Simulation summary

compound & symmetry & case & functional & change in total cell magnetisation on addition of one helium atom [μB] \\
\hline
Sc-Zn-Ga compound Sc$_{4}$ZnGa$_{3}$ & No. 38 & He$_{i}$ defect & r2SCAN & -0.66 \\
Sc5GaS4 & I4/m & interstitial He & r2SCAN & 0.00 \\
Ta-Pd compound TaPd$_{8}$ & No. 139 & He$_{i}$ defect & r2SCAN & 0.00 \\
trinickel phosphide (Ni$_{3}$P) & No. 82 & He$_{i}$ defect & r2SCAN & 0.00 \\